r2SCAN+rVV10//rev-vdW-DF2 run on C15 Zn2Hf (remark: not checked against measurements) finished: formation energy = -0.3 eV/atom
optB88-vdW//rev-vdW-DF2 run on Ta-Zn compound Ta6Zn7 in R-3m, no. 166 (remark: not checked against measurements) finished: formation energy = -0.1 eV/atom
r2SCAN+rVV10//rev-vdW-DF2 run on MoO2I2 in C2/c, no. 15 (remark: not checked against measurements; has imaginary modes) finished: formation energy (from solid Mo and O₂ gas and I₂ gas) = -1.4 eV/atom
r2SCAN+rVV10//rev-vdW-DF2 run on aluminium iodide in P21/c, no. 14 (remark: not checked against measurements) finished: formation energy (from solid Al and I₂ gas) = -1.0 eV/atom